Calculated properties

Task: estimate the HSE06 result for rhombohedral AsHgP (space group R3m, No. 160).
Answer: calculated bandgap 0.87 eV

Q: What does r2SCAN give for β-NaFeO2-type cadmium germanium nitride (remark: without LO-TO splitting)?
A: The highest Γ-point phonon frequency is 806 cm⁻¹.

Q: What does r2SCAN give for cubic Be15Cu8Ta6 (space group Fm-3m, No. 225)?
A: The V/N is 10.7 Å³/atom.

Task: estimate the r2SCAN result for tetragonal Au3BaSn4 (space group P4/mmm, No. 123).
Answer: width of the hyperbolic energy window 0.00 eV, CIE 1976 a,b chroma 3, L* value 81.4, CIELAB a* 2, b* 2 and minimum principal-axis plasma energy ħω_p,min 2.46 eV